DFT results

Compound, System, Functional, Remark, Result
"a 6-atom W cluster on TiN(111), with a full layer of O in the places of the next N", lowest flat-lying form, r2SCAN+rVV10, an idealized termination, "shortest intracluster W–W distance 2.27 Å; shortest bond length to surface O 1.99 Å; sum of the Bader charges of the cluster atoms 2.86 e; μ_spin(cluster), Hirshfeld 0.1 μ_B; E_adh (vs. isolated cluster at its as-adsorbed geometry, positive if bound) 9.99 eV"
W_3 on clean MgO(100), lowest flat-lying form, r2SCAN+rVV10, a lower structure may have been missed; the flat form isn't level, "shortest intracluster W–W distance 2.30 Å; shortest bond length to surface O 2.12 Å; sum of the Bader charges of the cluster atoms -0.21 e; μ_spin(cluster), Hirshfeld 1.6 μ_B; E_adh (vs. isolated cluster at its as-adsorbed geometry, positive if bound) 3.32 eV"
4-atom W cluster on bare β-Si3N4(0001), lowest heaped or upright form, r2SCAN+rVV10, "the surface is metastable, as it has a lower form", "shortest intracluster W–W distance 2.49 Å; shortest bond length to surface N 1.99 Å; sum of the Bader charges of the cluster atoms 2.06 e; μ_spin(cluster), Hirshfeld 0.0 μ_B; E_adh (vs. isolated cluster at its as-adsorbed geometry, positive if bound) 13.75 eV"
"2-atom tungsten cluster on the (111) surface of silicon, each top Si atom capped by one H", "lowest form found, including any reaction with the surface", r2SCAN+rVV10, "it reacts with the surface, and a lower structure may well be missing", "shortest intracluster W–W distance 2.26 Å; shortest bond length to surface H 1.73 Å; μ_spin(cluster), Hirshfeld 0.0 μ_B; E_adh (vs. isolated cluster at its as-adsorbed geometry, positive if bound) 6.01 eV"
W ad-cluster of 4 atoms on Pt(111), lowest heaped or upright form, r2SCAN+rVV10, the program warned about an electronic state, "shortest intracluster W–W distance 2.49 Å; shortest bond length to surface Pt 2.56 Å; sum of the Bader charges of the cluster atoms 2.16 e; μ_spin(cluster), Hirshfeld 0.0 μ_B; E_adh (vs. isolated cluster at its as-adsorbed geometry, positive if bound) 13.64 eV"
W_5 supported on hydroxylated α-Al2O3 (0001) with 15.3 bridging OH/nm², lowest heaped or upright form, r2SCAN+rVV10, -, "shortest intracluster W–W distance 2.31 Å; shortest bond length to surface O 2.21 Å; sum of the Bader charges of the cluster atoms 0.20 e; μ_spin(cluster), Hirshfeld 0.1 μ_B; E_adh (vs. isolated cluster at its as-adsorbed geometry, positive if bound) 3.66 eV"
a 2-atom W cluster on monolayer MoSe2, lowest flat-lying form, r2SCAN+rVV10, -, "shortest intracluster W–W distance 2.14 Å; shortest bond length to surface Se 2.60 Å; sum of the Bader charges of the cluster atoms 0.53 e; μ_spin(cluster), Hirshfeld 0.2 μ_B; E_adh (vs. isolated cluster at its as-adsorbed geometry, positive if bound) 1.92 eV"
"a 4-atom W cluster on bare θ-TaN(0001), ending in Ta", lowest heaped or upright form, DFT-PBEsol, -, "shortest intracluster W–W distance 2.36 Å; shortest bond length to surface Ta 2.69 Å; sum of the Bader charges of the cluster atoms -0.86 e; μ_spin(cluster), Hirshfeld 0.0 μ_B; E_adh (vs. isolated cluster at its as-adsorbed geometry, positive if bound) 15.66 eV"